| formula | symmetry | system | functional | remark | result |
|---|---|---|---|---|---|
| CaPd4Si3 | P4/mmm | - | DFT (r2SCAN) | - | modulus of elasticity in shear 41 GPa; elastic modulus 111 GPa |
| Ge₂Te | Cmcm, #63 | - | r2SCAN+D4 | - | bulk modulus B_0 33 GPa |
| Zr₄CN₃ | R3̄m, #166 | - | DFT-PBEsol | - | electrical resistivity of a square nanowire 8 nm wide at 300 K 23.6 uOhm cm |
| La4Zn2O | I4/mmm | - | phonons alone in r2SCAN, at 300 K | - | r2SCAN electron mean free path at 300 K, including any spin-orbit correction 6.8 nm; phonon-limited electrical resistivity at 300 K 52.70 uOhm cm |
| Ga₂GeO₅ | Pnnm, #58 | - | DFT (r2SCAN) | - | lattice contribution to the thermal conductivity at 300 K, maximized over direction (Boltzmann equation, r2SCAN functional) 3.64 W m-1 K-1 |
| Zn2WO4 | Imm2 | (011) surface | DFT (r2SCAN) | may be polar | surface formation energy 1.36 J/m^2 |
| Co3Pd8 | C2/m | - | DFT (r2SCAN) | - | net spin moment 0.82 μB per atom |
| NaInSe₂ | R3̄m, #166 | - | phonons at Γ and the response to a field (r2SCAN+rVV10) | - | low-frequency dielectric constant used as input to AMSET 15.3; effective phonon energy for polar optical scattering 27 meV |